Calculated properties

| Formula | Space group | System | Method | Result |
|---|---|---|---|---|
| Ti2TaNbRu4 | P4/mmm, no. 123 | +2.4% biaxial strain in the (001) plane | PET-MAD-S 1.6 (machine-learned potential) | energy relative to the unstrained cell 14.84 meV/atom; mean in-plane stress, positive in tension 6.667 GPa |
| ScCuCr2S4 | P4/mmm, no. 123 | - | hybrid DFT (HSE06) | magnetic moment 0.00 μB/atom |